First-principles data

GGA-PBEsol gives L12 TiCo3 (Pm-3m) (+0.75% biaxial strain in the (001) plane) a lowest optical phonon at the zone centre (negative if imaginary) of 186.9 cm⁻¹.